r²SCAN run on Ag3CuPd2Sn2 [Amm2], on the lattice of Ag3CuNi2Sn2 (remark: doubtful) finished: density of states N(E) averaged over approximately E_F ± 0.2 eV = 0.303 states/eV per atom
PBEsol run on hexagonal WN [P-6m2, no. 187] finished: density of states N(E) averaged over approximately E_F ± 0.2 eV = 0.488 states/eV per atom, avg. Fermi velocity v_F = 7.375 10⁵ m/s, total energy with respect to the NiAs structure type = 109.7 meV/atom
r2SCAN+SOC run on PbTh [R-3m, no. 166] (remark: doubtful) finished: density of states N(E) averaged over approximately E_F ± 0.2 eV = 0.698 states/eV per atom
PBEsol run on ReSeTe, sheet finished: density of states N(E) averaged over approximately E_F ± 0.2 eV = 0.769 states/eV per atom
LAK run on Rh3Si2 [P-3m1, no. 164], (0001)-plane biaxial strain: +2%, cell clamped out of plane finished: density of states N(E) averaged over approximately E_F ± 0.2 eV = 0.256 states/eV per atom, strain energy E_s = 15.64 meV/atom, mean in-plane stress σ_∥ (positive = tensile) = 8.548 GPa
LAK run on RhRu2 [C2/c, no. 15], +2.4% strain applied along the [001] axis finished: density of states N(E) averaged over approximately E_F ± 0.2 eV = 0.856 states/eV per atom
WC run on C54-TiSi2, under biaxial strain of +1.5% in the (001) plane finished: density of states N(E) averaged over approximately E_F ± 0.2 eV = 0.365 states/eV per atom, strain energy E_s = 6.429 meV/atom, mean in-plane stress σ_∥ (positive = tensile) = 4.684 GPa
PBEsol run on MoVSiN [R3m, no. 160], at a pressure of 1.5 GPa finished: density of states N(E) averaged over approximately E_F ± 0.2 eV = 0.666 states/eV per atom, avg. Fermi velocity v_F = 3.277 10⁵ m/s
PBE run on Al3NiPt [P3m1, no. 156] finished: density of states N(E) averaged over approximately E_F ± 0.2 eV = 0.215 states/eV per atom
LDA run on TaAsCl [R3m, no. 160], [1-100], [0001] shear strain component = +3.6% finished: density of states N(E) averaged over approximately E_F ± 0.2 eV = 0.549 states/eV per atom, avg. Fermi velocity v_F = 3.577 10⁵ m/s
PBE run on Ru3Rh [Pm-3m], +1% biaxial strain in the (110) plane finished: density of states N(E) averaged over approximately E_F ± 0.2 eV = 1.042 states/eV per atom, avg. Fermi velocity v_F = 5.858 10⁵ m/s, strain energy E_s = 5.635 meV/atom, mean in-plane stress σ_∥ (positive = tensile) = 6.259 GPa
PBEsol run on Ga4C [P-43m, no. 215] finished: density of states N(E) averaged over approximately E_F ± 0.2 eV = 0.338 states/eV per atom
PBEsol run on YSc2N3 [I4/mmm, no. 139] finished: density of states N(E) averaged over approximately E_F ± 0.2 eV = 0.026 states/eV per atom
WC run on ZrN [Fm-3m, no. 225], with the lattice vectors of TiN finished: density of states N(E) averaged over approximately E_F ± 0.2 eV = 0.256 states/eV per atom, avg. Fermi velocity v_F = 12.26 10⁵ m/s
vdW-DF-cx run on Ru2SrBaO6 [Amm2, no. 38] finished: density of states N(E) averaged over approximately E_F ± 0.2 eV = 0.663 states/eV per atom
PBEsol run on C49 HfSi2 [Cmcm, no. 63] finished: density of states N(E) averaged over approximately E_F ± 0.2 eV = 0.221 states/eV per atom, G_Hill = 102.3 GPa, Young's modulus (Voigt–Reuss–Hill average) = 246.5 GPa, relative energy E_rel (reference: Fddd structure) = -47.32 meV/atom, VRH Poisson's ratio = 0.205, polycrystalline longitudinal elastic wave velocity v_l = 5.801 km/s